Calculated properties

Q: What does HSE give for S_Mo in 3R-MoSeS?
A: The transition level above valence band (0/-1) is 0.60 eV, the transition level below conduction band (0/-1) is 0.77 eV, the transition level above valence band (-1/-2) is 1.19 eV and the transition level below conduction band (-1/-2) is 0.17 eV.

Q: What does r2SCAN+SOC give for InAlCrF6 in C2?
A: The orbital moments (spins along b, Cr) is -0.011 μB.

Q: What does HSE give for Cu on Si's site in amorphous SiO2 (remark: this method failed its lab check; a learned potential made the glass; HSE06 spreads holes too much in silica)?
A: The standard deviation over sites of the transition level above valence band (-1/-2) is 0.17 eV.

Q: What does r2SCAN+rVV10 give for tetragonal AgAlTe2 (110) with a tetragonal NbAs (001) overlayer (remark: this method failed a lab check: work of separation)?
A: The work of separation is 0.27 J/m².

Q: What does HSE06+SOC give for electrons in La2ZnO4 in Pnma?
A: The Seebeck coefficient at 600 K (doping 1e+21 per cm³) is -28 μV/K.

Task: estimate the r²SCAN result for Zr4PdPt in Cmmm.
Answer: field gradient Vzz (Pt) -15.8 ×10²¹ V/m² and field gradient's asymmetry (Pt) 0.05

Q: What does r2SCAN+rVV10 with HSE06 band edges give for hexagonal Zr (0001) on a cubic Ca3BiN (110) substrate (remark: this method failed a lab check: a barrier's change between two metals on one substrate)?
A: The hole barrier is 0.45 eV.

Task: estimate the r²SCAN result for NaIr(SO4)2 in C2/m.
Answer: quadrupole coupling size (Ir) 96.6 MHz and highest NQR line (Ir) 49.9 MHz

Task: estimate the r²SCAN result for Nb6Mn5Ru in Immm.
Answer: energy above hull 87 meV/atom

Q: What does r2SCAN+rVV10 give for trigonal SiO2 (10-10) with a rhombohedral Sr3P2O8 (0001) overlayer?
A: The work of separation is 0.62 J/m² and the interface dipole is -3.62 eV.

Q: What does r²SCAN give for Ir-193 Mossbauer data on Mn6Co5Ir in Immm?
A: The quadrupole splitting (Ir) is 0.32 mm/s, the field gradient Vzz (Ir) is 2.01 ×10²¹ V/m² and the field gradient's asymmetry (Ir) is 0.49.

Q: What does r2SCAN+rVV10 give for trigonal HfS2 (0001) with a trigonal BiPO4 (10-10) overlayer?
A: The shortest distance across is 2.94 Å.

Q: What does r²SCAN give for Mg2Zn3SeS4 in I-4m2?
A: The rms displacement along one axis at 298 K (Mg) is 0.114 Å, the rms displacement along one axis at 298 K (Zn) is 0.107 Å, the rms displacement along one axis at 298 K (Se) is 0.110 Å and the rms displacement along one axis at 298 K (S) is 0.097 Å.

Task: estimate the r²SCAN result for LaCeZn2As2O2 in P4mm.
Answer: field gradient Vzz (La) 8.42 ×10²¹ V/m², field gradient's asymmetry (La) 0.08, quadrupole coupling size (La) 42.0 MHz, highest NQR line (La) 8.98 MHz, field gradient Vzz (Zn) -0.79 ×10²¹ V/m² and field gradient's asymmetry (Zn) 0.53

Task: estimate the r2SCAN+rVV10 result for BaAg2GeSe2S2 in C2.
Answer: rms displacement at 298 K (Ge, a) 0.102 Å, rms displacement at 298 K (Ge, b) 0.095 Å, rms displacement at 298 K (Ge, c) 0.102 Å, rms displacement at 298 K (Se, a) 0.125 Å, rms displacement at 298 K (Se, b) 0.110 Å and rms displacement at 298 K (Se, c) 0.113 Å

Q: What does r2SCAN+U give for NaCoPO4 in P2_1/c (temp. 300 K)?
A: The frequency below which heat is carried in 100 nm grains (90%) is 145 cm-1.